First-principles data

HSEsol gives NaAg7Mg16Al8Te32 in #121 a theoretical band gap including spin-orbit coupling of 2.43 eV, a theoretical density of 4.48 g/cm3 and an E_hull (compound itself excluded from the hull) of 8 meV per atom. HSE06+D3 predicts that Mg7In8SnSe16S4 in #156 has a theoretical band gap including spin-orbit coupling of 0.30 eV, a theoretical density of 4.94 g/cm3 and an E_hull (compound itself excluded from the hull) of 54 meV per atom. HSEsol predicts that Sr7Hg8CdS16 in #2 has a theoretical band gap including spin-orbit coupling of 2.87 eV, a theoretical density of 5.56 g/cm3 and an E_hull (compound itself excluded from the hull) of 66 meV per atom. r2SCANh gives YGa12Al3P16 in #217 a theoretical band gap including spin-orbit coupling of 2.32 eV, a theoretical density of 3.74 g/cm3 and an E_hull (compound itself excluded from the hull) of 80 meV per atom. r2SCANh predicts that Ag24AsP7Se32 in #8 has a theoretical band gap including spin-orbit coupling of 1.34 eV, a theoretical density of 5.71 g/cm3 and an E_hull (compound itself excluded from the hull) of 0 meV per atom. B3LYP gives Ga31O45(BO3) in #146 a theoretical band gap including spin-orbit coupling of 4.42 eV, a theoretical density of 6.18 g/cm3 and an E_hull (compound itself excluded from the hull) of 78 meV per atom. HSE06 gives Al31SbN32 in #215 a theoretical band gap including spin-orbit coupling of 0.78 eV. r2SCANh predicts that Ba16Te7SeO40 in #2 has a theoretical band gap including spin-orbit coupling of 4.05 eV, a theoretical density of 6.36 g/cm3 and an E_hull (compound itself excluded from the hull) of 74 meV per atom.